First-principles data

SnPb2Si3C4Ge2 in P1 by r2SCAN -> mean bond length at the Pb site for 4-fold coordination 2.584 Å